crystal & symmetry & functional & mean distance from the Hf site to its 4 nearest neighbours [Å] \\
\hline
Cs$_4$HfO$_4$ (cesium hafnium oxide) & C2/m, No. 12 & DFT-r2SCAN & 2.013 \\
HfS$_5$TeW$_2$ & Cm, No. 8 & HSE06+D3 & 2.480 \\
HfSi2O6 & C2 & DFT-r2SCAN & 1.933 \\
Hf6C3N & C2 & DFT-r2SCAN & 2.277 \\
SnHfO$_4$ (tin hafnium oxide) & Cc, No. 9 & DFT-r2SCAN & 1.925 \\